Calculated properties

amorphous indium gallium zinc oxide with an atomic ratio of In:Ga:Zn = 1:3:2, O atom (bonded to 2 In and 2 Zn; 3.54 Å from the defect) at interstitial H (charge -1; as a hydroxyl; nearest metals Zn at 2.6 Å, In at 2.6 Å, In at 2.7 Å, Ga at 3.0 Å and Ga at 3.1 Å)
functional: DFT-r2SCAN
remark: such values missed their lab check; a learned potential made the glass; metals trap two of the electrons, and in HSE06 such forms are almost never as stable as charge +1
NQCC C_Q for ¹⁷O: 2.75 MHz
quadrupolar asymmetry: 0.49